{"compound": "Sr₃CaS₄", "space_group": "Cmmm", "method": "DFT (PBEsol)", "static dielectric constant": 11.9}
{"compound": "BSi2P", "space_group": "I-42d", "system": "at 4 GPa", "method": "DFT (LDA)", "theoretical band gap [eV]": 0.23}